Simulation summary

According to transition-state theory on HSE06-D3(BJ)//r2SCAN+rVV10, the reaction O-[C2H6ClSi]* + HfCl4 → O-HfCl3* + [C2H6ClSi]Cl at a full inhibitor layer of dichlorodimethylsilane (bound by SiMe2Cl2 + H* → SiC2H6Cl* + HCl; 2.8 per nm²), less one molecule per cell, on a-SiO2 with a surface OH coverage of 4.1 per nm² (at a gas pressure of 10 Pa, in a 1.45 nm² simulation cell) (remark: not checked against measurements; one patch of a glass that a learned potential made; the slab has a lower form; with estimated vibrations) has a log10 of the rate constant from the adsorbed state in s⁻¹ at 250 °C of -9.2. At the transition-state theory on ωB97M-V//r2SCAN+rVV10 level, the reaction [C5H7O2]* + Mo(NtBu)2(NMe2)2 → NMe2* + [C5H7O2]Mo(NtBu)2(NMe2) (Mo(NtBu)2(NMe2)2 = bis(tert-butylimido)bis(dimethylamido)molybdenum) at a full inhibitor layer of acetylacetone (enol) (bound by Hacac + NH2* → C5H7O2* + NH3; 3.4 per nm²), less one molecule per cell, on amorphous Si3N4 surface with 4.3 NH2 nm⁻² and 4.3 NH nm⁻² (at a gas pressure of 10 Pa, in a 1.16 nm² simulation cell) (remark: not checked against measurements; crowded by its periodic images; from a constrained structure, not a true saddle; its edge-sharing tetrahedra may be unusually reactive; one patch of a glass that a learned potential made; the slab has a lower form; with estimated vibrations) shows a log10 of the rate constant from the adsorbed state in s⁻¹ at 250 °C of -32.3.